Simulation summary

ZrO2 [P42/nmc], (100) surface, 5.4 Å film | GGA-PBE | CBM depth below vacuum 2.08 eV; vs measured: ZrO2 (phase not stated): electron affinity = 2.4 eV